First-principles data

DFT-r2SCAN gives the (100) surface of KAg2VO4 (space group I-42m) (14.5 Å film) an ionization potential (IP) of 5.40 eV.

rVV10 gives a sheet of TlCuS (space group P4/nmm) (2 layers) an ionization potential (IP) of 3.27 eV.

DFT-PBEsol gives a (110) slab of ZnLiKO2 (space group No. 12) (slab thickness = 9.4 Å) an ionization potential (IP) of 3.77 eV.

DFT-HSE06 predicts that the (010) surface of Mg2C3 (space group C2/m) (14.0 Å film) has an ionization potential (IP) of 4.57 eV.